First-principles data

P migration by the interstitial mechanism in TiSi2 (space group Fddd) (at rest P takes a site of Si and pushes that atom out, with a the shortest axis and c the longest, at the highest saddle for diffusion along [100], P next to 5 Ti and 9 Si, host Si displaced off the lattice sites) was studied in r2SCAN, where its shortest P-Ti interatomic distance equals 2.51 Å, its shortest P-Si interatomic distance equals 2.52 Å and its off-center displacement of P from the vacancy at the nearest ideal Si site equals 0.05 Å.